Calculated properties

compound	space group	theory	remark	formation energy [eV per atom]
NbW2MoS8	Pmm2	r²SCAN+D3(BJ)	-	-1.1
C6H8B2O4	P-1	LDA	doubtful: it includes the strain energy of another functional's geometry	-0.8
Fe4Co3Ni	Pmmm	PBEsol	-	0.0
CuHg2AlTe4	Pmn21	PET-OMAD-S+D3(BJ) (machine-learned potential)	-	-0.1